First-principles data

4H-SiC (P6_3mc), substitutional vanadium impurity at the silicon site adjacent to a substitutional fluorine impurity at the carbon site, 4H polytype, charge +2, spin 1, on the hexagonal site of C and the quasi-cubic site of Si, about C1 symmetry, nucleus: Si with 4 C at 1.86 to 1.89 Å, 3.09 Å from the atom with the most spin by DFT-HSE06 (remark: the isotropic part lacks core polarization) => isotropic ²⁹Si hyperfine coupling a -13.4 MHz, axial ²⁹Si hyperfine coupling b (A∥ = a + 2b) -1.08 MHz
Si, substitutional sulfur dopant (SSi), charge +1, spin 1/2, about Td symmetry, nucleus: Si with 4 Si at 2.36 Å, 6.59 Å from the atom with the most spin, mean of 12 alike by DFT-HSE06 (remark: the isotropic part lacks core polarization) => isotropic ²⁹Si hyperfine coupling a -3.12 MHz, axial ²⁹Si hyperfine coupling b (A∥ = a + 2b) 0.01 MHz
zinc-blende SiGe (F-43m), Sn on Ge's site next to a vacancy of Si, an ordered alloy, charge -1, spin 1/2, about Cs symmetry, nucleus: Si with 3 Ge at 2.39 to 2.45 Å and 1 Sn at 2.73 Å, 4.29 Å from the atom with the most spin, mean of 2 alike by r²SCAN on HSE06 geometries (remark: sensitive to the k-mesh; the isotropic part lacks core polarization) => isotropic ²⁹Si hyperfine coupling a -75.4 MHz, axial ²⁹Si hyperfine coupling b (A∥ = a + 2b) -9.64 MHz
β-Si3N4 (P63/m), C on Si's site next to Ti on Si's site, charge -1, spin 1/2, about Cs symmetry, nucleus: Si with 4 N at 1.68 to 1.76 Å, 3.01 Å from the atom with the most spin, mean of 2 alike by r²SCAN on HSE06 geometries (remark: the isotropic part lacks core polarization) => isotropic ²⁹Si hyperfine coupling a -11.4 MHz, axial ²⁹Si hyperfine coupling b (A∥ = a + 2b) 0.49 MHz